r2SCAN run on Mn2Fe3Pt2Ni3 (P4/mmm) (remark: doubtful) finished: magnetization M = 0.54 Bohr magnetons per atom